Formula; System; Functional; Remark; Bond length O-Hf [Å]; Bond length O-Hf (to the adsorbate) [Å]; Hydrogen-bond length from H to its acceptor (accepted from O) [Å]
hydroxylated monoclinic HfO2(-111), with 2.3 terminal OH and 2.3 bridging OH per nm²; "surface O atom (bonded to Hf, and to Hf of the adsorbate; accepting an H bond from O; level with the adsorbate-free surface's top heavy atom) beside the adsorbed product of the step O-Hf(NMe2)3* + O → O-Hf(NMe2)2(NMeCH2)* + OH (earlier: Hf(NMe2)4 binds at O-H and loses NMe2 as HNMe2), coverage 0.76 per nm²"; r2SCAN+rVV10; the product may have lower forms; 2.05; 1.93; 1.90